{"compound": "monoclinic GaNiBa", "space_group": "No. 14", "method": "DFT-r2SCAN", "Ga 4p electron count per atom (filled states)": 2.8, "band center ε_4p − EF of occupied Ga states [eV]": -1.86}
{"compound": "o'-phosphoric anhydride", "space_group": "No. 62", "method": "r2SCAN+rVV10", "⟨V_Bader⟩(P) [Å3]": 2.8, "⟨V_Bader⟩(O) [Å3]": 14.7}
{"compound": "rhombohedral Zn7Cu2Hf3", "space_group": "No. 166", "method": "DFT-r2SCAN", "D(EF) [per eV per atom]": 0.47}
{"compound": "cubic BiSnPd", "space_group": "No. 216", "method": "r2SCAN+rVV10", "L*": 84, "CIELAB a*": -4, "CIELAB b*": 2, "C*ab": 4}
{"compound": "tetragonal ZnNi2Mg", "space_group": "No. 123", "method": "DFT-r2SCAN", "imaginary dielectric function ε2 (interband only) at 3 eV": 9.1, "imaginary dielectric function ε2 (interband only) at 5 eV": 6.2}
{"compound": "tetragonal Pt9IrMg2", "space_group": "No. 123", "method": "DFT-r2SCAN", "plasma frequency ωp [eV]": 4.19, "root mean square (RMS) electron velocity on the Fermi surface [×10⁵ m/s]": 3.52, "bulk resistivity × electron mean free path [×10⁻¹⁶ Ω m²]": 11.3, "lowest plasma frequency ωp [eV]": 2.74, "maximum plasma frequency [eV]": 4.76, "best-axis ρλ [×10⁻¹⁶ Ω m²]": 9.04}
{"compound": "monoclinic Cs4HCl2F", "space_group": "No. 10", "method": "r2SCAN+rVV10", "electron density-of-states effective mass [mₑ]": 0.78, "Nc at 300 K [cm⁻³]": 1.7e+19, "gap to the next-higher conduction band [eV]": 0.02, "valence-band hole effective mass [mₑ]": 7.4, "mdh* [mₑ]": 6.9, "valence band effective density of states Nv at 300 K [cm⁻³]": 4.6e+20}
{"compound": "monoclinic Tb2CeRb3S6", "space_group": "No. 12", "method": "r2SCAN+rVV10 shifted to the HSE06 gap", "remark": "4f levels left out", "direct-transition absorption onset at α = 1 × 10⁴ cm⁻¹ [eV]": 3.16, "calculated energy difference ΔE (absorption onset minus band gap) [eV]": 0.24, "direct-transition absorption onset at α = 10 × 10⁴ cm⁻¹ [eV]": 5.40, "direct-transition absorption coefficient α(589 nm) [per μm]": 0.00, "maximum theoretical PV efficiency for a 0.5-micrometer-thick absorber (direct absorption only) [%]": 2.7}